DFT results

Task: estimate the DFT (r2SCAN) result for LaSiGeNbO8 in I-4m2, No. 119 (remark: doubtful).
Answer: CBM effective mass 5.99 mₑ

Q: What does DFT-PBE give for CoNiCu (100) in Imm2, No. 44 (6.1 Å thick)?
A: The magnetic moment is 0.82 μB per atom.

Q: What does DFT-PBE give for Tl6TeO6 (0001) in R-3, No. 148 (11.2 Å thick)?
A: The electron affinity χ is 2.56 eV.

Task: estimate the DFT-PBE result for the (10-10) surface of Zr3Te2S in R32 (3.7 Å film).
Answer: workfunction 4.10 eV